First-principles data

Calculations on the neutral point defect Vac_Mo in ordered W0.5Mo0.5Si2 in C2/m, no. 12 (36-atom host supercell, chemical potentials taken from the elemental phases) with PET-OMat-S (machine-learned potential) yield a formation energy of 3.99 eV.